{"compound": "(11-20) CoAuS2 surface", "space_group": "P63/mmc, No. 194", "system": "5.0 Å thick", "method": "PBEsol", "surface energy [J m⁻²]": 0.89}
{"compound": "(010) VHfO4 surface", "space_group": "P2/c, No. 13", "system": "15.3 Å thick", "method": "r²SCAN", "surface energy [J m⁻²]": 0.99}
{"compound": "(010) BaCs2I4 surface", "space_group": "C2/m, No. 12", "system": "7.6 Å thick", "method": "HSE06", "surface energy [J m⁻²]": 0.19}
{"compound": "(010) Ga4CoIrSc2 surface", "space_group": "Amm2, No. 38", "system": "8.1 Å thick", "method": "PBEsol", "surface energy [J m⁻²]": 1.77}
{"compound": "(010) Cr2MnTeO8 surface", "space_group": "Cmmm, No. 65", "system": "9.6 Å thick", "method": "r²SCAN", "remark": "not the ground state", "surface energy [J m⁻²]": 0.89}
{"compound": "(010) InCuMg4 surface", "space_group": "C2/c, No. 15", "system": "12.4 Å thick", "method": "r²SCAN", "surface energy [J m⁻²]": 0.62}
{"compound": "(11-20) Hf4C2SiGe surface", "space_group": "P-6m2, No. 187", "system": "8.1 Å thick", "method": "rev-vdW-DF2", "remark": "doubtful: it includes the strain energy of another functional's geometry", "surface energy [J m⁻²]": 2.50}
{"compound": "(100) ZnNbTi2 surface", "space_group": "I4/mmm, No. 139", "system": "7.9 Å thick", "method": "PBEsol", "surface energy [J m⁻²]": 2.06}
{"compound": "(101) Zn3TiZr2 surface", "space_group": "P4/mmm, No. 123", "system": "6.1 Å thick", "method": "r²SCAN", "surface energy [J m⁻²]": 2.09}
{"compound": "SrRuSi2", "space_group": "P21/m", "system": "(100) surface, 9.0 Å film", "method": "HSE12s", "remark": "doubtful: it includes the strain energy of another functional's geometry", "surface energy [J m⁻²]": 1.04}
{"compound": "(001) strontium hexafluorogermanate surface", "space_group": "Fm-3m, No. 225", "system": "12.6 Å thick", "method": "PET-MAD-S 1.6 (machine-learned potential)", "surface energy [J m⁻²]": 0.35}
{"compound": "(100) Cu2RuY8 surface", "space_group": "C2/m, No. 12", "system": "8.1 Å thick", "method": "r²SCAN", "surface energy [J m⁻²]": 1.24}
{"compound": "(100) SnAu surface", "space_group": "Pnma, No. 62", "system": "8.7 Å thick", "method": "PET-OMAD-S (machine-learned potential)", "surface energy [J m⁻²]": 0.72}
{"compound": "Sr2MgSn", "space_group": "Fm-3m", "system": "(110) surface, 8.5 Å film", "method": "HSE06", "remark": "doubtful: it includes the strain energy of another functional's geometry", "surface energy [J m⁻²]": 0.58}
{"compound": "Ti2Co", "space_group": "I4/mmm", "system": "(101) surface, 11.3 Å film", "method": "LDA", "remark": "doubtful: it includes the strain energy of another functional's geometry", "surface energy [J m⁻²]": 2.54}
{"compound": "Fr4RbBr5", "space_group": "Immm", "system": "(100) surface, 7.7 Å film", "method": "PBEsol", "surface energy [J m⁻²]": 0.19}